[hybrid DFT (HSE06)] 4H-SiC (P63mc), Cl_C–H_i pair, 4H polytype, charge -1, spin 1/2, on the hexagonal site of C, about C1 symmetry, nucleus: C with 4 Si at 1.84 to 1.89 Å, 1.84 Å from the atom with the most spin: A_iso(¹³C) = 21.9 MHz, axial component b of the carbon-13 hyperfine tensor (A∥ = a + 2b) = 2.75 MHz, net spin within the atom's Voronoi cell = 0.033 electrons, site-projected net spin of s character (PAW sphere) = 0.003 electrons, p contribution to the site's PAW-sphere spin magnetisation = 0.009 electrons